Computed values

[r2SCAN meta-GGA] MoMnP2 in P63/mmc: shear modulus G = 113 GPa, tensile modulus = 270 GPa